Simulation summary

According to DFT (r2SCAN), V3Nb on amorphous ZrO2 (remark: a learned potential made the glass; this method failed a lab check: effective work function on HfO₂) has an effective work function (EWF) of 3.785 eV.
At the r2SCAN+rVV10 with HSE06 band edges level, ZnCl2(010) [Pna2_1] on an AlGaAs2(001) [P-4m2] [zincblende (100)] substrate shows a hole barrier from ZnCl2 into AlGaAs2 of -2.88 eV and an electron barrier from AlGaAs2 into ZnCl2 of 0.93 eV.